Calculated properties

With r2SCAN meta-GGA, we obtain for the sodium lithium manganese nitride NaLi3MnN3 (R-3, No. 148) a magnetic moment on the manganese atom of 0.76 μB. With r2SCAN+rVV10, we obtain for C6H18Cl4P2Re (P21/c, No. 14) a magnetic moment on the rhenium atom of 1.70 μB. Calculations on Sr2Cu3O4Br2 (I4/mmm, No. 139) with r2SCAN meta-GGA yield a magnetic moment on the oxygen atom of 0.09 μB. With r2SCAN meta-GGA, we obtain for the lanthanum iron silicide LaFe10Si2 (Immm, No. 71) a magnetic moment on the lanthanum atom of -0.28 μB and a magnetic moment on the silicon atom of -0.11 μB. Calculations on FeNi15Al4 intermetallic (P4/mmm, No. 123) with r2SCAN meta-GGA yield a magnetic moment on the iron atom of 3.20 μB. Calculations on Sr2MnAsO6 (I4/m) with r2SCAN+U yield a magnetic moment on the manganese atom of 3.33 μB. Calculations on Zr6FeCo5 intermetallic (Cmmm, No. 65) with r2SCAN meta-GGA yield a magnetic moment on the iron atom of 1.53 μB. With r2SCAN meta-GGA, we obtain for FeNiPt2 intermetallic (Cmmm, No. 65) a magnetic moment on the iron atom of 3.39 μB, a magnetic moment on the nickel atom of 0.98 μB and a magnetic moment on the platinum atom of 0.43 μB. Calculations on the iron cobalt silicide Fe3Co3Si2 (Pmmm, No. 47) with r2SCAN meta-GGA yield a magnetic moment on the silicon atom of -0.07 μB. With r2SCAN+rVV10, we obtain for Ag2MnSbSe4 (Pmn21, No. 31) a magnetic moment on the manganese atom of 4.08 μB and a magnetic moment on the antimony atom of -0.03 μB. Calculations on Zr6Co5Rh (Cmmm) with r2SCAN meta-GGA yield a magnetic moment on the rhodium atom of 0.27 μB. With r2SCAN meta-GGA, we obtain for FePd8Al2 intermetallic (C2/m, No. 12) a magnetic moment on the iron atom of 3.49 μB. With r2SCAN+U+rVV10, we obtain for NiRe2O8·4H2O (P-1, No. 2) a magnetic moment on the nickel atom of 1.73 μB. Calculations on the gadolinium rhodium aluminum germanide Gd3RhAl3Ge2 (P-62m, No. 189) with r2SCAN meta-GGA yield a magnetic moment on the gadolinium atom of 7.09 μB and a magnetic moment on the germanium atom of -0.07 μB. Calculations on Cs2IrH4F10 (P21/c, No. 14) with r2SCAN meta-GGA yield a magnetic moment on the iridium atom of 0.51 μB. With r2SCAN meta-GGA, we obtain for CoNi6Pt intermetallic (P-6m2, No. 187) a magnetic moment on the cobalt atom of 2.12 μB and a magnetic moment on the platinum atom of 0.37 μB. With r2SCAN+U, we obtain for the cesium plutonium fluoride Cs2Pu2F7 (Cmmm, No. 65) a magnetic moment on the plutonium atom of 4.83 μB. Calculations on the titanium aluminum silicide Ti2AlSi2 (P4/mbm, No. 127) with r2SCAN meta-GGA yield a magnetic moment on the titanium atom of 0.33 μB. Calculations on Rb3Y3PuO8 (R-3m) with r2SCAN+U yield a magnetic moment on the plutonium atom of 3.56 μB. Calculations on VW2Se2S4 (P3m1, No. 156) with r2SCAN+rVV10 yield a magnetic moment on the vanadium atom of 0.97 μB. Calculations on the uranium nickel boride U2Ni21B6 (Fm-3m, No. 225) with r2SCAN meta-GGA yield a magnetic moment on the uranium atom of 0.48 μB. With r2SCAN meta-GGA, we obtain for the nickel platinum boride Ni8PtB2 (C2/m, No. 12) a magnetic moment on the platinum atom of 0.08 μB. Calculations on Rb3(O2)F2 (Immm, No. 71) with r2SCAN meta-GGA yield a magnetic moment on the oxygen atom of 0.32 μB. With r2SCAN meta-GGA, we obtain for FeCoPd2 intermetallic (Cm, No. 8) a magnetic moment on the iron atom of 3.24 μB and a magnetic moment on the cobalt atom of 2.14 μB. With r2SCAN meta-GGA, we obtain for the uranium tin nitride USnN (P4/nmm, No. 129) a magnetic moment on the uranium atom of 1.54 μB, a magnetic moment on the tin atom of -0.04 μB and a magnetic moment on the nitrogen atom of -0.12 μB. Calculations on V5Ni intermetallic (Cmmm, No. 65) with r2SCAN meta-GGA yield a magnetic moment on the nickel atom of 0.29 μB. With r2SCAN meta-GGA, we obtain for the ytterbium rhodium fluoride YbRhF6 (Fm-3m, No. 225) a magnetic moment on the ytterbium atom of 0.92 μB and a magnetic moment on the rhodium atom of 0.04 μB. With r2SCAN+U, we obtain for the sodium magnesium manganese fluoride Na2MgMnF6 (P21/c, No. 14) a magnetic moment on the manganese atom of 4.25 μB. With r2SCAN+rVV10, we obtain for the cesium plutonium selenide CsPuSe2 (R-3m, No. 166) a magnetic moment on the plutonium atom of 4.84 μB and a magnetic moment on the selenium atom of -0.07 μB. Calculations on the ytterbium chromium hydride Yb2CrH6 (Fm-3m, No. 225) with r2SCAN meta-GGA yield a magnetic moment on the ytterbium atom of 0.24 μB and a magnetic moment on the chromium atom of 1.15 μB. Calculations on La5Si2Te (I4/mcm, No. 140) with r2SCAN meta-GGA yield a magnetic moment on the silicon atom of -0.03 μB. Calculations on Tl3Ce3PaSe8 (R-3m) with r2SCAN+rVV10 yield a magnetic moment on the cerium atom of 1.01 μB and a magnetic moment on the protactinium atom of 0.94 μB.